1. Cl1 F4 K5 in R-3m, no. 166, neutral Cl vacancy, 40-atom supercell, elemental reference states: r2SCAN+rVV10 E_form 4.99 eV
2. In6 Mg2 Sr1 in Immm, no. 71, neutral In vacancy (5-fold site), 36-atom supercell, elemental reference states: DFT (LDA) (remark: doubtful: it includes the strain energy of another functional's geometry) E_form 0.94 eV
3. C1 Ge7 Si8 in Cm, no. 8, neutral interstitial O, 32-atom supercell, elemental reference states: DFT-HSE06 (remark: doubtful: it includes the strain energy of another functional's geometry) E_form 0.24 eV
4. In1 Pd2 in C2/m, no. 12, neutral Pd vacancy (next to 6 In and 6 Pd), supercell of 36 atoms, under palladium-rich conditions: DFT-HSE06 (remark: doubtful: it includes the strain energy of another functional's geometry) E_form 1.66 eV
5. ScHfPtPd in F-43m, neutral Pd vacancy, 32-atom cell, from the pure elements: DFT-PBEsol E_form 1.91 eV
6. C6 Hf7 N2 Ta1 in Cm, no. 8, neutral Hf vacancy (site 7 of 7), 48-atom supercell, elemental reference states: WC (remark: doubtful: it includes the strain energy of another functional's geometry) E_form 7.72 eV
7. Cu1 Pt2 in P-1, no. 2, neutral Pt vacancy (site 2 of 4), supercell of 36 atoms, under platinum-rich conditions: DFT-PBEsol E_form 1.46 eV
8. Hf1 Si1 Ti1 in P31m, no. 157, neutral Si vacancy (next to 6 Hf and 3 Ti), 27-atom supercell, elemental reference states: optB88-vdW (remark: doubtful: it includes the strain energy of another functional's geometry) E_form 3.89 eV